{"formula": "PtS2Cl2", "sg": "C2/m", "case": "uniaxial [010] strain of +2.4%, laterally clamped", "xc": "r²SCAN+D3(BJ)", "softest optical mode frequency at q = 0 (negative if unstable) [cm⁻¹]": 100.6}
{"formula": "BaVSbO6", "sg": "P312", "xc": "r2SCAN meta-GGA", "remark": "doubtful: two programs disagree under PBEsol", "softest optical mode frequency at q = 0 (negative if unstable) [cm⁻¹]": 43.08}